First-principles data

r²SCAN+U+rVV10 gives tetragonal VRb₂Br₄ (I4/mmm) a mean Bader charge (Rb) of 0.86 e, a mean Bader charge (V) of 1.36 e and a mean Bader charge (Br) of -0.77 e.

r²SCAN+rVV10 gives tetragonal BiCs₄SbCl₁₂ (I4₁/amd) a mean Bader charge (Cs) of 0.87 e, a mean Bader charge (Bi) of 1.71 e, a mean Bader charge (Sb) of 2.32 e and a mean Bader charge (Cl) of -0.63 e.

r²SCAN predicts that Fe10GaB3 (Fm-3m) has a mean Bader charge (Fe) of 0.26 e, a mean Bader charge (Ga) of 0.11 e and a mean Bader charge (B) of -0.92 e.

r²SCAN gives rhombohedral Ir₃Ca₂Ge (R-3m) a mean Bader charge (Ca) of 1.35 e, a mean Bader charge (Ir) of -0.95 e and a mean Bader charge (Ge) of 0.15 e.

r²SCAN+rVV10 gives CsNpTeSe (R3m) a mean Bader charge (Cs) of 0.76 e, a mean Bader charge (Np) of 1.74 e, a mean Bader charge (Te) of -1.21 e and a mean Bader charge (Se) of -1.29 e.

r²SCAN+rVV10 gives trigonal NaKCsAs (P-3m1) a mean Bader charge (Cs) of 0.60 e, a mean Bader charge (K) of 0.70 e, a mean Bader charge (Na) of 0.75 e and a mean Bader charge (As) of -2.05 e.

r²SCAN gives trigonal AlZnAgF₆ (P-31c) a mean Bader charge (Ag) of 0.84 e, a mean Bader charge (Zn) of 1.52 e, a mean Bader charge (Al) of 2.63 e and a mean Bader charge (F) of -0.83 e.

r²SCAN+U gives orthorhombic Na₂FePO₄F (Pbcn) a mean Bader charge (Na) of 0.89 e, a mean Bader charge (Fe) of 1.53 e, a mean Bader charge (P) of 3.87 e, a mean Bader charge (O) of -1.59 e and a mean Bader charge (F) of -0.84 e.

r²SCAN gives Lu7YO12 (I212121) a mean Bader charge (Lu) of 2.18 e, a mean Bader charge (Y) of 2.21 e and a mean Bader charge (O) of -1.46 e.

r²SCAN predicts that α-strontium metasilicate (C2/c) has a mean Bader charge (Sr) of 1.67 e, a mean Bader charge (Si) of 3.31 e and a mean Bader charge (O) of -1.66 e.

r²SCAN gives hexagonal Hg₃AsS₄Cl (P6₃mc) a mean Bader charge (Hg) of 0.63 e, a mean Bader charge (As) of 0.86 e, a mean Bader charge (S) of -0.53 e and a mean Bader charge (Cl) of -0.65 e.

r²SCAN predicts that orthorhombic IrMo₃Nb₄ (Pmmm) has a mean Bader charge (Nb) of 0.82 e, a mean Bader charge (Mo) of -0.53 e and a mean Bader charge (Ir) of -1.69 e.

r²SCAN gives orthorhombic Rh₂Y₂Si₃ (Cmcm) a mean Bader charge (Y) of 1.68 e, a mean Bader charge (Rh) of -0.95 e and a mean Bader charge (Si) of -0.49 e.

r²SCAN gives orthorhombic La₂NCl₂F (Ibam) a mean Bader charge (La) of 2.04 e, a mean Bader charge (N) of -1.65 e, a mean Bader charge (Cl) of -0.80 e and a mean Bader charge (F) of -0.83 e.

r²SCAN+rVV10 gives Ca3In2Sb4 (Pnnm) a mean Bader charge (Ca) of 1.42 e, a mean Bader charge (In) of 0.44 e and a mean Bader charge (Sb) of -1.28 e.

r²SCAN predicts that FeRh7 (Fm-3m) has a mean Bader charge (Fe) of 0.83 e and a mean Bader charge (Rh) of -0.12 e.

r²SCAN+rVV10 gives monoclinic Bi₆Au₂Pd (P2₁/c) a mean Bader charge (Pd) of -0.53 e, a mean Bader charge (Au) of -0.68 e and a mean Bader charge (Bi) of 0.31 e.

r²SCAN predicts that orthorhombic Al₄AgCa (Cmcm) has a mean Bader charge (Ca) of 1.31 e, a mean Bader charge (Ag) of -2.50 e and a mean Bader charge (Al) of 0.30 e.

r²SCAN gives Sr2Ag3Sn5 (Ibam) a mean Bader charge (Sr) of 1.43 e, a mean Bader charge (Ag) of -0.52 e and a mean Bader charge (Sn) of -0.26 e.

r²SCAN+U predicts that trigonal UInTlCl₆ (P-31c) has a mean Bader charge (Tl) of 0.81 e, a mean Bader charge (In) of 0.83 e, a mean Bader charge (U) of 2.43 e and a mean Bader charge (Cl) of -0.68 e.

r²SCAN predicts that orthorhombic Cu₂LaSr₃O₈ (Amm2) has a mean Bader charge (Sr) of 1.59 e, a mean Bader charge (La) of 2.12 e, a mean Bader charge (Cu) of 1.39 e and a mean Bader charge (O) of -1.21 e.

r²SCAN predicts that monoclinic V₄Ba₃O₁₃ (C2/c) has a mean Bader charge (Ba) of 1.69 e, a mean Bader charge (V) of 2.24 e and a mean Bader charge (O) of -1.08 e.

r²SCAN predicts that orthorhombic TlCs (Fddd) has a mean Bader charge (Cs) of 0.64 e and a mean Bader charge (Tl) of -0.64 e.

r²SCAN predicts that NbBO4 (I41/amd) has a mean Bader charge (Nb) of 2.94 e, a mean Bader charge (B) of 2.45 e and a mean Bader charge (O) of -1.35 e.

r²SCAN gives orthorhombic CuIr₅Y₆ (Immm) a mean Bader charge (Y) of 1.67 e, a mean Bader charge (Ir) of -1.83 e and a mean Bader charge (Cu) of -0.85 e.

r²SCAN predicts that trigonal Al₃Zn₄Ag₂ (P3m1) has a mean Bader charge (Ag) of -0.38 e, a mean Bader charge (Zn) of -0.13 e and a mean Bader charge (Al) of 0.43 e.

r²SCAN gives cubic Laves phase Mg₂Th a mean Bader charge (Th) of -0.33 e.

r²SCAN predicts that orthorhombic GaCrV₆ (Amm2) has a mean Bader charge (V) of 0.26 e, a mean Bader charge (Cr) of -0.48 e and a mean Bader charge (Ga) of -1.05 e.

r²SCAN gives hexagonal InZnMg₆ (P-6m2) a mean Bader charge (Mg) of 1.20 e, a mean Bader charge (Zn) of -3.35 e and a mean Bader charge (In) of -3.66 e.

r²SCAN predicts that rhombohedral Ni₉ScY₂ (R-3m) has a mean Bader charge (Y) of 1.52 e, a mean Bader charge (Sc) of 1.64 e and a mean Bader charge (Ni) of -0.52 e.

r²SCAN+U predicts that Ca4Zn3FeSi8O24 (P1) has a mean Bader charge (Ca) of 1.64 e, a mean Bader charge (Zn) of 1.43 e, a mean Bader charge (Fe) of 1.52 e, a mean Bader charge (Si) of 3.32 e and a mean Bader charge (O) of -1.62 e.

r²SCAN+rVV10 predicts that monoclinic C₁₁H₈O₃ (C2/c) has a mean Bader charge (C) of 0.25 e, a mean Bader charge (H) of 0.08 e and a mean Bader charge (O) of -1.15 e.